Calculated properties

tetragonal SnSi$_4$C$_5$ (I-4m2), -1.5% isotropic strain within the (001) plane by DFT (PBE) → a-axis length 3.140 Å, unit-cell edge length c 22.94 Å, theoretical density 4.275 g cm⁻³, ⟨d$_{NN}$⟩ 1.921 Å, shortest center-to-vertex distance in the C coordination polyhedron 1.885 Å, longest C bond length in the first coordination shell 2.126 Å
orthorhombic IrCu$_2$Al$_3$ (Cmmm), +2.4% isotropic strain within the (001) plane by r2SCAN meta-GGA → longest Al bond length in the first coordination shell 3.053 Å, strain along the (001) plane normal -2.562 %
monoclinic Sn$_3$GeS$_4$ (Cm) by SevenNet-0 (machine-learned potential) (remark: doubtful: it includes the strain energy of another functional's geometry) → ΔH$_f$ -0.29 eV/atom
Ge7C (Cm) by GFN1-xTB (tight binding) (remark: without LO-TO splitting) → highest phonon wavenumber at q = 0 (without LO–TO splitting) 464 cm^-1